Calculated properties

Crystal	Symmetry	System	Method	Remark	Surface energy [J/m²]
Al₂CoFe(114) surface	No. 74	-	r2SCAN	-	2.05
ordered NaBa₂I₀.₂₅Br₀.₇₅O₆(210) surface	No. 221	-	r2SCAN	-	0.86
CdPd₂Ni(212) surface	No. 123	-	PBEsol	-	1.56
CdCu₃As₄(103) surface	No. 121	-	r²SCAN+rVV10	perhaps lowered by a distortion	0.23
ScRe2C2	P-3m1	(10-10) surface	r2SCAN	-	2.85
ZrCa₂S₄(010) surface	No. 55	-	r²SCAN+rVV10	-	0.76
Fe₂LaSi₂(116) surface	No. 139	no spin	PBEsol	-	1.91
VZnO₂(0001) surface	No. 166	-	r2SCAN	may be polar	0.01